Simulation summary

cubic Laves phase TiCo2, (110) plane strained biaxially by +3%, remaining dimensions unchanged by HSE12 (remark: without LO-TO splitting) -> top zone-centre optical mode 344 cm⁻¹
ZnSiN2 (I-42d) by r²SCAN (remark: without LO-TO splitting) -> top zone-centre optical mode 894 cm⁻¹
Ti2MoGa (P4/mmm) by PBEsol (remark: without LO-TO splitting) -> top zone-centre optical mode 286 cm⁻¹
Hf4S5Te3 (Pm), -0.8% uniaxial strain along [100] by r2SCAN+D3(BJ) (remark: without LO-TO splitting) -> top zone-centre optical mode 318 cm⁻¹
In5NP3As (Imm2), -3% uniaxial strain along [100] by PBEsol (remark: without LO-TO splitting) -> top zone-centre optical mode 412 cm⁻¹
PbZnSeTe (P3m1) by r²SCAN (remark: without LO-TO splitting) -> top zone-centre optical mode 194 cm⁻¹
MoAg3 (Pmmm) by HSE06 (remark: without LO-TO splitting) -> top zone-centre optical mode 202 cm⁻¹
HfSc3Ta4Ga4 (I4mm) by PBEsol (remark: without LO-TO splitting) -> top zone-centre optical mode 234 cm⁻¹
AgGa3As2S2 (P-4m2) by HSE06 (remark: without LO-TO splitting) -> top zone-centre optical mode 340 cm⁻¹
MgAg2SiS4 (P-42m) by PET-OMat-S (machine-learned potential) (remark: without LO-TO splitting) -> top zone-centre optical mode 479 cm⁻¹
CdSnS2 (P4/mmm), at the lattice parameters of CdPbS2 by HSE06 (remark: without LO-TO splitting) -> top zone-centre optical mode 160 cm⁻¹
MgCd2Zn5O8 (P3m1) by PBEsol (remark: without LO-TO splitting) -> top zone-centre optical mode 589 cm⁻¹